First-principles data

DFT (PBE) predicts that PtNiSi2 (space group Pmc21, no. 26) (-4.5% [001] uniaxial strain) has an electronic DOS in a window of about ±0.2 eV centered on the Fermi energy of 0.274 states/eV per atom, an energy relative to the unstrained structure of 20.99 meV per atom and a uniaxial normal stress (compression negative) of -10.74 GPa.
DFT (PBEsol) gives CoNiAl (space group I4mm, no. 107) an electronic DOS in a window of about ±0.2 eV centered on the Fermi energy of 1.458 states/eV per atom, an average vF of 1.757 10⁵ m/s, a spin polarization ratio near the Fermi energy of -63.44 % and a max. atomic spin moment ms of 0.979 Bohr magnetons.
DFT (PBEsol) predicts that Co4TaZrSi4 (space group C2/m, no. 12) has an electronic DOS in a window of about ±0.2 eV centered on the Fermi energy of 0.486 states/eV per atom.
DFT (r2SCAN) predicts that Sr2Hf2SiCl5 (space group Immm) (remark: doubtful) has an electronic DOS in a window of about ±0.2 eV centered on the Fermi energy of 0.241 states/eV per atom.
r2SCAN+rVV10 predicts that CuSnAl2S5 (space group P3m1, no. 156) (at 4 gigapascals) has an electronic DOS in a window of about ±0.2 eV centered on the Fermi energy of 0.311 states/eV per atom.
DFT (PBEsol) gives CaHfH6 (space group C2/m) (remark: doubtful) an electronic DOS in a window of about ±0.2 eV centered on the Fermi energy of 0.026 states/eV per atom.
DFT (PBEsol) gives cubic SrVO3 (space group Pm-3m, no. 221) ((110) plane strained biaxially by -2.4%) an electronic DOS in a window of about ±0.2 eV centered on the Fermi energy of 0.297 states/eV per atom, a max. atomic spin moment ms of 0.000 Bohr magnetons, an energy relative to the unstrained structure of 17.56 meV per atom and a direction-averaged in-plane stress σip (positive for tension) of -10.66 GPa.
DFT (PBEsol) predicts that TiTa2NbC4 (space group Cm, no. 8) (ε_biax = +3% in the (010) plane, all other strains zero) has an electronic DOS in a window of about ±0.2 eV centered on the Fermi energy of 0.334 states/eV per atom, an energy relative to the unstrained structure of 42.54 meV per atom and a direction-averaged in-plane stress σip (positive for tension) of 20.25 GPa.